First-principles data

Within r²SCAN, ordinary Si–O bond in the vicinity of the interface of amorphous Y2O3 on amorphous SiO2 (0.7 Å into the amorphous SiO2 from interface 1, total charge 0, reaction: Si-O + H2 → Si-H + H-O) (remark: one path at one site in one model; may include a change elsewhere in the stack; only H's modes are counted; not checked against measurements) is found to have a ZPE correction to Ea,fwd with ordinary hydrogen (protium) of 0.020 eV, a ΔE_ZPE‡ (forward, D) of 0.014 eV, a ZPE correction to the reverse activation energy (H) of -0.133 eV, a zero-point contribution to the barrier of the back reaction with deuterium of -0.094 eV, a ΔZPE of reaction for H of 0.153 eV and a zero-point energy correction to the reaction energy, with deuterium of 0.108 eV. the reaction SiBrCH3* → CH3* + SiBr* on Mo(110) was studied in rev-vdW-DF2, where its ZPVE correction to the forward barrier height equals -0.04 eV. O vacancy close to the GaN(0001)/HfO2 interface (3.0 Å into the amorphous HfO2 from interface 1, the Ga face, (0001), of GaN against HfO2, total charge +1, reaction: H in the O vacancy → the vacancy + H on a nearby anion) was studied in r²SCAN (remark: one path at one site in one model; the products have a lower arrangement; only H's modes are counted, with one too many at the saddle; not checked against measurements), where its ZPE correction to Ea,fwd with ordinary hydrogen (protium) equals 0.010 eV, its ΔE_ZPE‡ (forward, D) equals 0.007 eV, its ZPE correction to the reverse activation energy (H) equals -0.085 eV, its zero-point contribution to the barrier of the back reaction with deuterium equals -0.060 eV, its ΔZPE of reaction for H equals 0.096 eV and its zero-point energy correction to the reaction energy, with deuterium equals 0.068 eV. threefold-coordinated Si atom bonded to two Si and one O, close to the SiO2/Si(001) interface (1.2 Å into the Si from interface 1, total charge 0, reaction: Si-H → bare Si + H on a nearby anion) was studied in r²SCAN (remark: one path at one site in one model; the products have a lower arrangement; only H's modes are counted; the same calculation in HSE06 missed its lab check), where its ZPE correction to Ea,fwd with ordinary hydrogen (protium) equals -0.092 eV, its ΔE_ZPE‡ (forward, D) equals -0.065 eV, its ZPE correction to the reverse activation energy (H) equals -0.170 eV, its zero-point contribution to the barrier of the back reaction with deuterium equals -0.120 eV, its ΔZPE of reaction for H equals 0.078 eV and its zero-point energy correction to the reaction energy, with deuterium equals 0.055 eV.